GGA-PBEsol predicts that LuCuOTe (#129) has a VRH shear modulus G of 37.49 GPa, a VRH-averaged elastic modulus E of 98.41 GPa, an elastic stiffness constant C$_{11}$ of 176.3 GPa, an elastic stiffness constant C$_{12}$ of 51.00 GPa and an elastic stiffness constant C$_{13}$ of 56.32 GPa. PET-OMat-S (machine-learned potential) gives MgZrIrTl (F-43m) a VRH shear modulus G of 34.61 GPa, a VRH-averaged elastic modulus E of 95.06 GPa, an elastic stiffness constant C$_{11}$ of 136.6 GPa, an elastic stiffness constant C$_{12}$ of 119.1 GPa, an elastic stiffness constant C$_{44}$ of 78.31 GPa and a Hill-averaged Poisson ratio of 0.373. MACE-MPA-0 (machine-learned potential) predicts that Ba10LaMg (I4/mmm) (remark: doubtful: it relaxed to a cell whose proportions differ from the given one's by over 8%) has a VRH shear modulus G of 5.63 GPa, a VRH-averaged elastic modulus E of 14.63 GPa, an elastic stiffness constant C$_{11}$ of 20.63 GPa, an elastic stiffness constant C$_{12}$ of 5.23 GPa, an elastic stiffness constant C$_{13}$ of 10.52 GPa and an elastic stiffness constant C$_{33}$ of 16.06 GPa. r²SCAN gives KLu$_2$FeO$_6$ (#148) a VRH shear modulus G of 48.46 GPa, a VRH-averaged elastic modulus E of 122.4 GPa, an elastic stiffness constant C$_{11}$ of 192.1 GPa, an elastic stiffness constant C$_{12}$ of 73.74 GPa, an elastic stiffness constant C$_{13}$ of 23.18 GPa and an elastic stiffness constant C$_{33}$ of 162.0 GPa. MACE-MPA-0 (machine-learned potential) gives YScGa (#129) a VRH shear modulus G of 30.43 GPa, a VRH-averaged elastic modulus E of 77.42 GPa, an elastic stiffness constant C$_{11}$ of 83.38 GPa, an elastic stiffness constant C$_{12}$ of 45.33 GPa, an elastic stiffness constant C$_{13}$ of 42.49 GPa and an elastic stiffness constant C$_{33}$ of 82.15 GPa. PET-MAD-S 1.6+D3(BJ) (machine-learned potential) predicts that Rb$_2$CaThSe$_4$ (#10) has a VRH shear modulus G of 24.95 GPa, a VRH-averaged elastic modulus E of 60.83 GPa, a Hill-averaged Poisson ratio of 0.219, a longitudinal sound velocity v$_l$ (polycrystalline) of 3.743 km/s, an aggregate shear-wave velocity V$_S$ of 2.244 km/s and a Debye characteristic temperature from elastic data of 233.3 K. EAM (force field) predicts that Mo$_6$PtCu (#200) has a VRH shear modulus G of 100.0 GPa, a VRH-averaged elastic modulus E of 261.4 GPa, an elastic stiffness constant C$_{11}$ of 406.7 GPa, an elastic stiffness constant C$_{12}$ of 134.4 GPa, an elastic stiffness constant C$_{44}$ of 81.22 GPa and a Hill-averaged Poisson ratio of 0.306. SevenNet-l3i5 (machine-learned potential) predicts that Sn$_3$PbSi (#160) has a VRH shear modulus G of 8.95 GPa, a VRH-averaged elastic modulus E of 24.74 GPa, an elastic stiffness constant C$_{11}$ of 45.27 GPa, an elastic stiffness constant C$_{12}$ of 26.44 GPa, an elastic stiffness constant C$_{13}$ of 29.23 GPa and an elastic stiffness constant C$_{33}$ of 56.93 GPa.